Simulation summary

Q: What does DFT-HSE06 give for near-interfacial B_i defect in an a-Al₂O₃/a-InGaZn₄O₇ stack (distance to interface 1 = 1.2 Å, in a-InGaZn₄O₇, CN(O) = 3 at q = +3, CN(O) = 3 at q = +1) (remark: one site in one model; one charge is only metastable; not converged with the cell's size; its depth differs with its charge; this method missed its lab check; includes rebonding)?
A: The ε_vert(+2→+3) − E_VBM(a-InGaZn₄O₇) is 0.25 eV, the relaxation energy after the vertical transition from charge +2 to +3 is 4.66 eV and the mass-weighted displacement ΔQ between charge states +3 and +2 is 10.5 amu^½ Å.